r2SCAN+rVV10 gives a free-standing (-111) film of 6 cation layers cut from monoclinic (P21/c) Hf0.5Zr0.5O2 (Hf and Zr in alternate planes, with 2 H2O taken up on each face, doped with 1 Ti for Hf per 44 Å² cell, dopants in the outermost cation layer at the face with the higher vacuum level before doping) (remark: this method missed its lab check) a segregation energy from the film's middle (negative if favorable) of -0.181 eV per Ti. PBEsol on r2SCAN+rVV10 geometries predicts that a free-standing (001) film of 6 cation layers cut from monoclinic (P21/c) HfO2 (2×1 cell, bare, doped with 1 Ti for Hf per 53 Å² cell, dopants in the outermost cation layer) (remark: the same calculation in r2SCAN+rVV10 missed its lab check; includes a lasting rearrangement of the host) has a segregation energy from the film's middle (negative if favorable) of -0.928 eV per Ti.